DFT results

Compound, Space group, Case, Theory, Result, observed
Cd2ZnSe3, P3m1, -0.75% biaxial strain in the (11-20) plane, DFT-PBEsol, average volume per atom 26.1 Å^3/atom, -
ZrSSe, Cm, -, GFN1-xTB (tight binding), calculated bandgap energy 0.52 eV, "ZrSSe (P-3m1): band gap 1.46 eV (single crystal, n-type, approximate)"